crystal & space group & system & theory & remark & result \\
\hline
thortveitite-type indium disilicate & - & point defect $\mathrm{Se_{In}}$, 1 out of 6 & DD-r2SCANH & - & calculated ε(lowest unoccupied) − ε(highest occupied) 3.873 eV; net spin magnetic moment per cell 1 μB; maximum local spin moment 0.386 μB \\
Fe6SnSi & P4/mmm & Mn substituting for Fe (8-fold site), 1 in 24 & PBEsol+DMFT & - & largest local d moment surviving at long times in the paramagnet 2.555 μB; largest equal-time local magnetic moment of any d shell 2.939 μB \\
Ta$_{3}$AsP$_{2}$ & P$\bar{6}$m2, #187 & point defect $\mathrm{Bi_{P}}$, 1 out of 8 & PBEsol & - & energy of substitution 4.29 eV \\
MgHfSn$_{2}$ & R$\bar{3}$m, #166 & - & PBEsol & - & DOS within ~0.2 eV of E$_{F}$ 0.392 states/eV per atom; Fermi-surface average of v$_{F}$ 7.713 10⁵ m/s; G$_{VRH}$ 38.12 GPa; Young's modulus E in the Hill approximation 98.05 GPa; elastic stiffness constant C$_{11}$ 120.5 GPa; elastic stiffness constant C$_{12}$ 62.77 GPa \\
KAg$_{3}$Te$_{2}$(110) slab & C2/m, #12 & 4.3 Å thick film & HSE06 & - & conduction band minimum below the vacuum level 2.36 eV \\
La$_{4}$InTe$_{3}$ & I4/mmm, #139 & point defect $\mathrm{Zn_{In}}$, 1 out of 4 & rev-vdW-DF2 & - & DOS within ~0.4 eV of E$_{F}$ 0.500 states/eV per atom \\
Co$_{3}$Pd$_{3}$Ni(11$\bar{2}$0) slab & R3m, #160 & 3.9 Å thick film & EAM (force field) & - & surface energy per unit area 1.95 J/m^2 \\
Ag$_{2}$Cu$_{2}$TeO$_{6}$ & - & (010)-cut slab, slab thickness of about 9 Å, surface indexed in the ordered cell & HSE06 & not the ground state & maximum local spin moment 0.738 μB \\
ordered ZnS$_{0.8}$Te$_{0.2}$(100) slab & I$\bar{4}$, #82 & 17.4 Å thick film & BEEF-vdW & - & ionization potential 5.91 eV \\
Rb$_{2}$LaBiS$_{4}$ & P2/m, #10 & - & vdW-DF3-opt1 & - & calculated largest eigenvalue gap in the neighborhood of the Fermi level 1.963 eV; calculated ε(lowest unoccupied) − ε(highest occupied) 1.963 eV \\
Mg$_{2}$PbMnO$_{6}$ & R3, #146 & - & DD-RSH-CAM & - & calculated E$_{gap}$ 2.94 eV \\
ilmenite-type calcium tin oxide & - & - & HISS+SOC & - & calculated direct band gap 6.096 eV \\